B4N3P [P-6m2] was studied in MACE-MPA-0+D3(BJ) (machine-learned potential), where its Hill-averaged shear modulus G_H equals 57.48 GPa, its Young's modulus E in the Hill approximation equals 154.0 GPa, its stiffness matrix element C11 equals 675.6 GPa, its stiffness matrix element C12 equals 396.9 GPa, its stiffness matrix element C13 equals -10.54 GPa and its stiffness matrix element C33 equals 91.71 GPa.

Within PBEsol, ordered MgS0.25Se0.5Te0.25 [P3m1] is found to have a Hill-averaged shear modulus G_H of 13.81 GPa, a Young's modulus E in the Hill approximation of 37.63 GPa, a stiffness matrix element C11 of 66.63 GPa, a stiffness matrix element C12 of 38.20 GPa and a stiffness matrix element C13 of 33.80 GPa.

Zr2CN [P4/mmm] was studied in PET-OMat-S (machine-learned potential), where its Hill-averaged shear modulus G_H equals 160.2 GPa, its Young's modulus E in the Hill approximation equals 390.3 GPa, its stiffness matrix element C11 equals 436.5 GPa, its stiffness matrix element C12 equals 149.0 GPa, its stiffness matrix element C13 equals 105.9 GPa and its stiffness matrix element C33 equals 485.6 GPa.

Within EAM (force field), Ta2CoCu intermetallic [P4/mmm] (remark: doubtful: it relaxed to a cell whose proportions differ from the given one's by over 8%) is found to have a Hill-averaged shear modulus G_H of 42.10 GPa, a Young's modulus E in the Hill approximation of 114.3 GPa, a stiffness matrix element C11 of 186.2 GPa, a stiffness matrix element C12 of 90.00 GPa, a stiffness matrix element C13 of 180.3 GPa and a stiffness matrix element C33 of 265.1 GPa.

ScGeSbS4 [Cmme] was studied in PET-OMat-S (machine-learned potential), where its Hill-averaged shear modulus G_H equals 33.94 GPa, its Young's modulus E in the Hill approximation equals 86.12 GPa, its polycrystalline Poisson's ratio ν (Hill average) equals 0.269, its longitudinal wave velocity of the polycrystalline aggregate equals 5.229 km s⁻¹, its S-wave velocity of the polycrystalline material equals 2.940 km s⁻¹ and its Debye temperature (elastic) equals 346.5 K.

In the lab, SiC (phase not stated) shows a shear modulus of 183 GPa (ceramic, pressureless sintered, density 3163 kg/m3). In the lab, SiC (α, hexagonal, P63mc) shows a Young's modulus of 480 GPa. SiC [P-6m2] was studied in PBE, where its Hill-averaged shear modulus G_H equals 158.7 GPa, its Young's modulus E in the Hill approximation equals 373.1 GPa, its stiffness matrix element C11 equals 464.1 GPa, its stiffness matrix element C12 equals 82.73 GPa and its stiffness matrix element C13 equals 28.96 GPa.

Fe2CoMn intermetallic [R-3m] was studied in PET-OMat-S (machine-learned potential), where its Hill-averaged shear modulus G_H equals 93.39 GPa, its Young's modulus E in the Hill approximation equals 210.2 GPa, its stiffness matrix element C11 equals 255.8 GPa, its stiffness matrix element C12 equals 15.49 GPa, its stiffness matrix element C13 equals -11.55 GPa and its stiffness matrix element C33 equals 350.0 GPa.

Within MACE-MPA-0 (machine-learned potential), ordered Mg0.5Cd0.25Zn0.25S [Cm] is found to have a Hill-averaged shear modulus G_H of 20.02 GPa and a Young's modulus E in the Hill approximation of 53.74 GPa.